{"compound": "Pd3Zn", "space_group": "#123", "method": "LDA", "net magnetic moment [μB per atom]": 0.00}
{"compound": "LuCo4Sn3Sb9", "space_group": "#146", "method": "r2SCAN+rVV10", "net magnetic moment [μB per atom]": 0.00}
{"compound": "Pb4Cu2Se3S2", "space_group": "#12", "method": "r2SCAN", "net magnetic moment [μB per atom]": 0.00}
{"compound": "Sm2Zn(SO4)2(TeO3)2", "space_group": "#2", "method": "r2SCAN", "remark": "4f moments left out", "net magnetic moment [μB per atom]": 0.00}
{"compound": "Ba2Ca2Zn3As3F5", "space_group": "#129", "method": "r2SCAN", "net magnetic moment [μB per atom]": 0.00}
{"compound": "LaSbSiO6", "space_group": "#11", "method": "HSE06", "net magnetic moment [μB per atom]": 0.00}
{"compound": "SbSiTe3", "space_group": "R-3", "method": "HSE06", "net magnetic moment [μB per atom]": 0.00}
{"compound": "Ba2Se3", "space_group": "I41md", "method": "r2SCAN+rVV10", "net magnetic moment [μB per atom]": 0.00}
{"compound": "silica (SiO2)", "space_group": "#230", "method": "PBEsol", "net magnetic moment [μB per atom]": 0.00}
{"compound": "Ba4Ca2LaAgHf8O24", "space_group": "#6", "method": "r2SCAN", "net magnetic moment [μB per atom]": 0.00}
{"compound": "Ta3SiO6", "space_group": "#148", "method": "r2SCANh", "net magnetic moment [μB per atom]": 0.00}
{"compound": "ErMn4Fe2Sn6", "space_group": "#35", "method": "r2SCAN", "remark": "4f moments left out", "net magnetic moment [μB per atom]": 0.00}
{"compound": "NbNF", "space_group": "#109", "method": "r2SCAN", "net magnetic moment [μB per atom]": 0.33}
{"compound": "NdCrOSeS", "space_group": "#12", "method": "r2SCAN", "remark": "4f moments left out; the magnetic order is undecided", "net magnetic moment [μB per atom]": 0.60}
{"compound": "PtHg", "space_group": "P4/mmm", "method": "PBEsol", "net magnetic moment [μB per atom]": 0.00}
{"compound": "CdZnSiSe4", "space_group": "#82", "method": "HSEsol", "net magnetic moment [μB per atom]": 0.00}
{"compound": "bismuth selenochloride (BiSeCl)", "space_group": "#62", "method": "r2SCAN+rVV10", "net magnetic moment [μB per atom]": 0.00}
{"compound": "La7Mo7O30", "space_group": "#146", "method": "r2SCAN+U", "remark": "the magnetic order is undecided", "net magnetic moment [μB per atom]": 0.07}
{"compound": "Ta4N5", "space_group": "I4/m", "method": "r2SCAN", "net magnetic moment [μB per atom]": 0.00}
{"compound": "Cr6AlSi2B6", "space_group": "Cmmm", "method": "PBEsol", "net magnetic moment [μB per atom]": 0.00}
{"compound": "LiLa2VO6", "space_group": "#14", "method": "r2SCAN", "net magnetic moment [μB per atom]": 0.00}
{"compound": "Ta5BiO", "space_group": "#123", "method": "r2SCAN+rVV10", "net magnetic moment [μB per atom]": 0.00}
{"compound": "BaPbMnTiO6", "space_group": "#160", "method": "r2SCAN+U", "net magnetic moment [μB per atom]": 0.00}
{"compound": "La2AcPo3", "space_group": "Immm", "method": "r2SCAN", "net magnetic moment [μB per atom]": 0.00}
{"compound": "Cs2NaErF6", "space_group": "#225", "method": "r2SCAN", "remark": "4f moments left out", "net magnetic moment [μB per atom]": 0.00}
{"compound": "LiMgAgSi", "space_group": "#216", "method": "r2SCAN+rVV10", "net magnetic moment [μB per atom]": 0.00}
{"compound": "MgSn3Te4", "space_group": "R3m", "method": "r2SCAN+rVV10", "net magnetic moment [μB per atom]": 0.00}
{"compound": "ZnAlSbTe", "space_group": "#29", "method": "r2SCAN", "net magnetic moment [μB per atom]": 0.00}
{"compound": "Nb2SeS", "space_group": "#187", "method": "r2SCAN", "net magnetic moment [μB per atom]": 0.00}
{"compound": "VMnCo4Ge2", "space_group": "#123", "method": "r2SCAN", "net magnetic moment [μB per atom]": 1.00}
{"compound": "Nb3Se2", "space_group": "I4/mmm", "method": "vdW-DF-cx", "net magnetic moment [μB per atom]": 0.00}
{"compound": "Ca7Si16O39", "space_group": "R-3", "method": "r2SCAN", "net magnetic moment [μB per atom]": 0.00}